Q: What does rev-vdW-DF2 give for Al(CH3CH(CH2)CH3)2(EtCp) adsorbed on Al/Ni-terminated NiAl(110) (remark: some starts fell apart, so it may be short-lived)?
A: The closest Al(ads)–Ni(surf) contact is 2.52 Å, the shortest bond between an Al atom of the adsorbate and an Al atom of the surface is 2.92 Å, the closest C(ads)–Al(surf) contact is 2.52 Å, the largest Al-C bond length inside the adsorbate is 2.18 Å and the longest intra-adsorbate C-C bond length is 1.55 Å.

Task: estimate the rev-vdW-DF2 result for Al(Me-amd) adsorbed on Ni(111) (Me-amd: N,N'-dimethylacetamidinate).
Answer: closest Al(ads)–Ni(surf) contact 2.35 Å, Al–N bond distance in the adsorbate 1.93 Å, largest C-N bond length inside the adsorbate 1.44 Å, Al–C bond distance in the adsorbate 2.35 Å and C–C bond length in the adsorbate 1.49 Å

Task: estimate the vdW-DF2 result for AlH3(NMe3) adsorbed on bare NiSi(010), in the setting Pnma, whose b is the shortest axis (adsorbed without dissociation, 0.89/nm²) (remark: the slab relaxes otherwise than in r2SCAN+rVV10; the thin slab distorts; the surface is metastable, as it has a lower form; at best metastable, as a reacted form is lower in r2SCAN+rVV10).
Answer: shortest bond length between an Al atom of the adsorbate and an Ni atom of the surface 2.47 Å